Simulation summary

* LiFeO₃ (space group Pnna), (100) surface, thickness t = 7.1 Å: PBEsol (remark: not the ground state) surface energy σ 1.02 J/m^2